DFT results

orthorhombic CuAlS2 (space group No. 33) / HSE06 / E_form: -0.98 eV atom⁻¹
orthorhombic TaO2(NO3) (space group No. 62) / r2SCAN+rVV10 / E_form: -1.65 eV atom⁻¹
V2AuGe (space group P4/mmm) / r2SCAN / E_form: -0.18 eV atom⁻¹
monoclinic NiFeHTeO6 (space group No. 4) / r2SCANh / E_form: -1.32 eV atom⁻¹